LiNSr2Te (space group P4/mmm, #123) / PBEsol+D3 / softest optical mode frequency at q = 0 (negative if unstable): 82.61 cm⁻¹